Calculated properties

Crystal & System & Functional & Remark & Result \\
\hline
amorphous SiO2 with 4.1 OH per nm² & etch step (*O)SiF3 + HF(g) → *OH + SiF4(g) (HF breaking the last Si-O back bond; once the site has reacted with 2 HF), at a site where one Si atom starts bonded to F at 1.56, F at 1.57, F at 1.57, O at 1.60 Å, 1.45 nm² cell & transition-state theory on RPBE//r²SCAN+rVV10 & r2SCAN+rVV10 missed its lab check on barriers; a lower path may exist; one patch of a glass that a learned potential made; one site of one small amorphous model; the surface is metastable, as it has a lower form & log10(k/s⁻¹) from the adsorbed state at 25 °C -9.3; log10(k/s⁻¹) from the adsorbed state at 250 °C -0.1 \\
gas-phase protolysis Pt(MeCp)(CH3)2F + HF → Pt(MeCp)(CH3)F2 + CH4 & - & transition-state theory with Eckart tunneling on ωB97M-V//ωB97X-D3(BJ) & this method missed its lab check on rates; part of the path wasn't followed, so the barrier may be higher & log10 of the high-pressure-limit rate constant (cm³ molecule⁻¹ s⁻¹) at 100 °C -35.1; log10 of the high-pressure-limit rate constant (cm³ molecule⁻¹ s⁻¹) at 200 °C -30.4; log10 of the high-pressure-limit rate constant (cm³ molecule⁻¹ s⁻¹) at 300 °C -27.4; log10 of the high-pressure-limit rate constant (cm³ molecule⁻¹ s⁻¹) at 400 °C -25.2 \\
a single Cu adatom on Au(100) & - & transition-state theory on RPBE with r²SCAN+rVV10's prefactor & the same calculation in r2SCAN+rVV10 missed its lab check on barriers; the prefactor is assumed, and may be tenfold off & surface exchange rate per path for the adatom at 25 °C 2.5e+09 s⁻¹; surface exchange rate per path for the adatom at 100 °C 1.1e+10 s⁻¹; surface exchange rate per path for the adatom at 250 °C 6.2e+10 s⁻¹; surface exchange rate per path for the adatom at 400 °C 1.6e+11 s⁻¹ \\
reactant complex of the gas-phase reaction Hf(CH3O)3Cp + SiH(OSiH3)3 → HfH(CH3O)2Cp + Si(OCH3)(OSiH3)3 & singlet; second reactant: a molecular model of a hydride; surface modeled: silica & ωB97X-D3(BJ) & - & interatomic distance R(Hf-O) for the bond cleaved during the reaction 2.14 Å; bond order (Mayer) of the Hf–O bond broken on going from reactants to products 0.50; interatomic distance R(Si-H) for the bond cleaved during the reaction 1.49 Å; bond order (Mayer) of the Si–H bond broken on going from reactants to products 0.99; Hf-H internuclear distance for the bond formed in going from reactants to products 4.10 Å; Mayer bond order of the Hf–H bond formed in the reaction 0.00 \\
NiCl₂(101̄4) slab & ligand transfer Cl* + SiI(CH3)3 → I* + SiCl(CH3)3, which hands I to a top Ni atom (originally bonded to 5 Cl), in-plane supercell area: 1.44 nm2 & HSE06-D3(BJ)//r²SCAN+rVV10 & not checked against measurements; includes a rearrangement after desorption & desorption energy of the product molecule -0.09 eV \\
pristine Cu(111) & N atom (bonded to 2 C and As; one of 2 alike) of intact adsorbed As(NMe2)3, θ = 1.14 nm⁻² & r²SCAN ΔSCF on r²SCAN+rVV10 geometries & not checked against measurements; the hole is probably overscreened in this small cell & core-level N 1s binding-energy shift (relative to N bonded to 2 C and As in gaseous As(NMe2)3, after adding the adsorbate-free surface's work function) 0.13 eV; final-state (screening) part of the N 1s shift (relative to N bonded to 2 C and As in gaseous As(NMe2)3, after adding the adsorbate-free surface's work function) -1.88 eV \\
amorphous In-Zn mixed oxide with a molar In-to-Zn ratio of 2:1 & O atom (bonded to 3 In; 3.65 Å from the defect) at an O vacancy (charge 0; the missing O was bonded to 3 In; nearest metals In at 1.7 Å, In at 2.1 Å, In at 3.4 Å, In at 3.6 Å and In at 3.8 Å) & r2SCAN & such values missed their lab check; a learned potential made the glass; it may ionize in a larger cell & C_Q (e²qQ/h) of ¹⁷O 5.10 MHz; quadrupole asymmetry parameter η 0.30 \\
hexagonal lanthanum oxide & Al_{La}–Al_{La} pair, charge +1, spin 1/2, about C1 symmetry, nucleus: La with 7 O at 2.31 to 2.75 Å, 2.75 Å from the atom with the most spin & PBEsol on HSE06 geometries & - & Voronoi spin population of the atom 0.007 electrons \\
Ti(CH₃)Cl₃···Cl pre-reaction complex for gas-phase abstraction leading to Ti(CH₂)Cl₃ + HCl & in the doublet electronic state & ωB97X-D3(BJ) & - & interatomic distance R(C-H) for the bond cleaved during the reaction 1.10 Å; bond order (Mayer) of the C–H bond broken on going from reactants to products 0.90; Cl-H internuclear distance for the bond formed in going from reactants to products 3.57 Å; Mayer bond order of the Cl–H bond formed in the reaction 0.00 \\
Ti(N(CH₃)₂)4 + 6 SiH₂Cl₂ → TiSi₂ + 4 SiHCl₃ + 4 CH₃NCH₂ + 6 H₂, with TiSi₂ as the solid and all other species gaseous & - & CCSD(T) with measured sublimation enthalpies and rev-vdW-DF2's formation energy of the solid & - & heat of reaction at 298 K (ΔH) 3.56 eV \\
hydroxylated α-Al2O3(0001), with 15.3 bridging OH per nm² & C atom (bonded to 3 H and N; one of 8 alike) of intact adsorbed Zr(NMe2)4, coverage 0.73 per nm² & PBEsol ΔSCF on r²SCAN+rVV10 geometries & not checked against measurements & C 1s XPS binding-energy shift referenced to the 8-atom mean for C bonded to 3 H and N in gaseous Zr[N(CH3)2]4 -1.21 eV \\
4H-SiC:Se (P63mc, 1.56% of C sites, [Se] = 7.6×10²⁰ cm⁻³) & neutral dopants in a periodic supercell, hexagonal site with 4 Si neighbours, lattice fixed at the undoped host's r2SCAN values, site symmetry m, without spin-orbit coupling & LAK on r²SCAN geometries & not checked against measurements; another form is close in energy, and other methods may prefer it & theoretical ⟨E⟩ − E_v of the impurity band in the bandgap 2.20 eV; theoretical onset of the in-gap impurity band (VBM set to zero) 1.90 eV; theoretical upper edge of the dopant-induced band in the gap with respect to the valence-band maximum 2.33 eV; occupied fraction of the impurity-derived gap states 100 %; weight of the in-gap impurity states on the Se site 3 %; weight of the in-gap impurity band on the neighbors of Se 25 % \\
pristine p(2×2)-reconstructed Ge(100) with buckled dimers & Sn atom (in C6H18N3Sn; bonded to 3 N) of reacted Sn(NMe2)4 (split into C6H18N3Sn (on Ge) and C2H6N (on Ge)), θ = 0.78 nm⁻² & PBEsol ΔSCF on r²SCAN+rVV10 geometries & its lab check passed, but had no case like this; its calibration, in a metal, may not carry over; other products may be lower & Sn 3d5/2 BE (vs. E_vac of the adsorbate-free surface, one-point calibration to experiment) 490.68 eV \\
hydroxylated bixbyite In2O3(111), with 3.4 bridging OH per nm² & O atom (in C9H21O3Ti; bonded to C and Ti) of the adsorbed product of the step O-H* + Ti(OiPr)4 → O-Ti(OiPr)3* + iPrOH, coverage 0.56 per nm² & HSE06 ΔSCF on r²SCAN+rVV10 geometries & not checked against measurements; the product may have lower forms & O 1s XPS binding-energy shift w.r.t. O bonded to C and Ti in gas-phase Ti[OCH(CH3)2]4 -0.25 eV \\
c-boron nitride & Mg_{B}–C_{N} pair, trigonal C_3v center, charge q = -1 & HSE06 at r²SCAN's lattice & - & ⟨d(C–B)⟩ over 3 B neighbors of the defect C 1.533 Å \\
aluminum nitride & Zr_{Al}–O_{N} pair, charge -1, spin 1/2, about Cs symmetry, nucleus: Al with 4 N at 1.85 to 1.89 Å, 3.32 Å from the atom with the most spin, mean of 2 alike & r²SCAN on HSE06 geometries & the isotropic part lacks core polarization & isotropic component of the aluminum-27 hyperfine interaction 24.7 MHz; ²⁷Al anisotropic hyperfine constant b (A∥ = a + 2b) 1.43 MHz \\